Simulation summary

1. tetragonal MnCaSrO4 (space group I4mm, tetragonal), neutral Sr vacancy, 28 atoms per supercell, pure elements as reference: optB88-vdW (remark: doubtful: it includes the strain energy of another functional's geometry) E_form 8.72 eV
2. cubic Co4HfSc (space group F-43m, cubic), neutral Co vacancy, 24 atoms per supercell, pure elements as reference: DFT-HSE06 (remark: doubtful: it includes the strain energy of another functional's geometry) E_form -8.74 eV
3. orthorhombic W4NbTiN6 (space group Pmm2, orthorhombic), neutral W vacancy (site 1 of 2), 48 atoms per supercell, pure elements as reference: vdW-DF3-opt1 (remark: doubtful: it includes the strain energy of another functional's geometry) E_form -1.31 eV
4. AlB4N5 (space group I-4), neutral O interstitial, 30-atom cell, from the pure elements: DFT (LDA) (remark: doubtful: it includes the strain energy of another functional's geometry) E_form 2.62 eV
5. trigonal Sn2Ga3PtY3 (space group P31m, trigonal), neutral Sn vacancy, 27 atoms per supercell, pure elements as reference: DFT-HSE06 (remark: doubtful: it includes the strain energy of another functional's geometry) E_form 1.23 eV
6. WNbS2Te2, neutral S-on-Te antisite defect (next to 2 Nb and 1 W) in a sheet, 36 atoms per supercell, pure elements as reference: DFT-PBEsol E_form -1.12 eV
7. IrRhZnSi (space group F-43m), neutral Si-on-Ir antisite, 64-atom cell, from the pure elements: DFT (LDA) (remark: doubtful: it includes the strain energy of another functional's geometry) E_form 2.38 eV
8. monoclinic ZnCdMg4Se6 (space group P2/m, monoclinic), neutral Cu interstitial defect, 48 atoms per supercell, pure elements as reference: PBEsol+D3(BJ) (remark: doubtful: it includes the strain energy of another functional's geometry) E_form 1.01 eV
9. orthorhombic Sn4MnMg (space group Fmmm, orthorhombic), neutral Mn interstitial, 24 atoms per supercell, pure elements as reference: DFT-HSE06 (remark: doubtful: it includes the strain energy of another functional's geometry) E_form 0.79 eV
10. trigonal La2BaSe3 (space group P-3m1, trigonal), neutral La-on-Ba antisite defect, 24 atoms per supercell, pure elements as reference: DFT-HSE06 (remark: doubtful: it includes the strain energy of another functional's geometry) E_form 0.51 eV
11. orthorhombic AlInPAs (space group I212121, orthorhombic), neutral P vacancy, 32 atoms per supercell, pure elements as reference: DFT-r2SCAN E_form 3.54 eV
12. tetragonal InAu3Zr4 (space group P4/mmm, tetragonal), neutral Au vacancy (site 2 of 3), 32 atoms per supercell, pure elements as reference: DFT-r2SCAN E_form 2.66 eV